4-atom Rh cluster on TiN(111), with a full layer of O in the places of the next N, and H on one O in three, most stable structure located, not reacted with the substrate by r2SCAN+rVV10 (remark: this method missed its lab check; rests on an intact structure that is metastable against reacting with the surface; an idealized termination) -> energy gain per atom on clustering of isolated adatoms (positive if clustering is favourable) 1.25 eV, E_(N−1) + E_1 − E_N (adsorbed clusters and isolated adatom) 2.25 eV, energy per atom relative to the bulk metal 2.78 eV, cluster binding energy per atom with respect to atoms in vacuum (> 0 if bound) 3.00 eV, fragmentation energy into adsorbed clusters of 2 and 2 atoms 3.27 eV
3-atom nickel cluster supported on hydroxylated α-Al2O3(0001) bearing 15.3 bridging OH per square nanometre, most stable structure located, not reacted with the substrate by r2SCAN+rVV10 (remark: this method missed its lab check) -> energy gain per atom on clustering of isolated adatoms (positive if clustering is favourable) 1.00 eV, energy per atom relative to the bulk metal 2.64 eV, cluster binding energy per atom with respect to atoms in vacuum (> 0 if bound) 2.21 eV
Cu_2 cluster on 1L-WS2, most stable structure located, not reacted with the substrate by rev-vdW-DF2 (remark: the same calculation in r2SCAN+rVV10 missed its lab check) -> energy gain per atom on clustering of isolated adatoms (positive if clustering is favourable) 0.56 eV, E_(N−1) + E_1 − E_N (adsorbed clusters and isolated adatom) 1.13 eV, energy per atom relative to the bulk metal 1.91 eV, cluster binding energy per atom with respect to atoms in vacuum (> 0 if bound) 1.69 eV
Al_5 cluster on the bare WC(0001) surface with W as the outermost layer, most stable structure located, not reacted with the substrate by RPBE (remark: the same calculation in r2SCAN+rVV10 missed its lab check; a larger cell may hold a lower, longer shape) -> energy gain per atom on clustering of isolated adatoms (positive if clustering is favourable) 0.90 eV, E_(N−1) + E_1 − E_N (adsorbed clusters and isolated adatom) 1.24 eV, energy per atom relative to the bulk metal -0.52 eV, cluster binding energy per atom with respect to atoms in vacuum (> 0 if bound) 3.68 eV, fragmentation energy into adsorbed clusters of 3 and 2 atoms 1.29 eV
5-atom Al nucleus on H-terminated Si(111) (1 H per top Si), most stable structure located, not reacted with the substrate by rev-vdW-DF2 (remark: the same calculation in r2SCAN+rVV10 missed its lab check; a larger cell may hold a lower, longer shape; rests on an intact structure that is metastable against reacting with the surface; the heaped form may be barely stable, or a saddle) -> energy gain per atom on clustering of isolated adatoms (positive if clustering is favourable) 0.98 eV, energy per atom relative to the bulk metal 1.49 eV, cluster binding energy per atom with respect to atoms in vacuum (> 0 if bound) 1.85 eV, fragmentation energy into adsorbed clusters of 3 and 2 atoms 2.26 eV
Rh_6 cluster on 1L-MoS2, most stable structure located, not reacted with the substrate by r2SCAN+rVV10 (remark: this method missed its lab check) -> energy gain per atom on clustering of isolated adatoms (positive if clustering is favourable) 0.84 eV, E_(N−1) + E_1 − E_N (adsorbed clusters and isolated adatom) 1.37 eV, energy per atom relative to the bulk metal 1.97 eV, cluster binding energy per atom with respect to atoms in vacuum (> 0 if bound) 3.82 eV, fragmentation energy into adsorbed clusters of 4 and 2 atoms 1.61 eV
cluster of 2 Ta atoms on W(110), most stable structure located, not reacted with the substrate by RPBE (remark: the same calculation in r2SCAN+rVV10 missed its lab check) -> energy gain per atom on clustering of isolated adatoms (positive if clustering is favourable) 0.18 eV, E_(N−1) + E_1 − E_N (adsorbed clusters and isolated adatom) 0.36 eV, energy per atom relative to the bulk metal 0.60 eV, cluster binding energy per atom with respect to atoms in vacuum (> 0 if bound) 6.87 eV
2-atom In cluster on the bare AlN(10-10) surface, most stable structure located, not reacted with the substrate by PBEsol (remark: the same calculation in r2SCAN+rVV10 missed its lab check) -> energy gain per atom on clustering of isolated adatoms (positive if clustering is favourable) 0.23 eV, E_(N−1) + E_1 − E_N (adsorbed clusters and isolated adatom) 0.46 eV, cluster binding energy per atom with respect to atoms in vacuum (> 0 if bound) 2.28 eV